Calculated properties

PBEsol predicts that the (100) surface of UAsS [I4/mmm] (3.8 Å film) has a N(E) within ~0.2 eV of E_F of 2.168 states/eV per atom, a DOS spin polarization near E_F of 84.82 % and a highest spin magnetic moment among all atomic sites of 1.726 Bohr magnetons. PBEsol predicts that a (101)-oriented slab of CrAl4 (about 12 Å thick ({215} on the underlying tetragonal axes), with Ga for the outermost Al) has a N(E) within ~0.2 eV of E_F of 0.562 states/eV per atom and a highest spin magnetic moment among all atomic sites of 2.141 Bohr magnetons. PBEsol gives the (100) surface of BaMnP [P4/nmm] (7.5 Å film) a N(E) within ~0.2 eV of E_F of 0.854 states/eV per atom, a DOS spin polarization near E_F of -18.62 % and a highest spin magnetic moment among all atomic sites of 2.227 Bohr magnetons. HSE06 predicts that a (010)-oriented surface of MgSc3Zn [Cmcm, No. 63] (9.5 Å film) has a N(E) within ~0.2 eV of E_F of 0.814 states/eV per atom. PBEsol predicts that a (110)-oriented surface of Zr2MnRh [P4/mmm, No. 123] (4.5 Å film) (remark: doubtful: a missing or small moment may come from starting with too little spin, or none) has a N(E) within ~0.2 eV of E_F of 0.959 states/eV per atom. MGGAC predicts that a (110)-oriented surface of Ti2TaGe [P4/mmm, No. 123] (4.7 Å film) has a N(E) within ~0.2 eV of E_F of 1.084 states/eV per atom. HSE06 gives the (10-10) surface of Y3PtZn3Si2 [P-62m] (5.9 Å film) (remark: doubtful) a N(E) within ~0.2 eV of E_F of 0.288 states/eV per atom. r2SCAN+SOC predicts that the (010) surface of Sr2PdGe2 [C2/m] (8.8 Å film) has a N(E) within ~0.2 eV of E_F of 0.440 states/eV per atom. PBEsol gives Ta4CoSi [I422, No. 97] a N(E) within ~0.2 eV of E_F of 0.890 states/eV per atom, an isotropic shear modulus μ (Hill approximation) of 104.9 GPa, a Hill Young's modulus E_H of 273.7 GPa, a C11 of 356.3 GPa, a C12 of 192.1 GPa and a C13 of 158.8 GPa. rev-vdW-DF2 predicts that a two-dimensional crystal of SnSi4C3Ge2 [Imm2, No. 44] (1 layer) (remark: doubtful: differences from other cells or methods may come from unequal k-meshes, smearings or other settings) has a N(E) within ~0.2 eV of E_F of 0.179 states/eV per atom. r²SCAN gives the (11-20) surface of LaScNi2Si2 [P-3m1] (6.2 Å film) a N(E) within ~0.2 eV of E_F of 0.732 states/eV per atom. WC predicts that NiAl2 [Immm] has a N(E) within ~0.2 eV of E_F of 0.272 states/eV per atom and a Fermi velocity averaged over the Fermi surface of 7.537 10⁵ m/s.